Computed values

crystal	system	functional	hydrogen–magnesium distance for the 6 closest magnesium neighbors [Å]	stretching force constant between hydrogen and each of its 6 nearest magnesium atoms [eV/Å²]
magnesium oxide	O-site H (H<sub>O</sub>), charge state +1	PBEsol	2.19	-0.2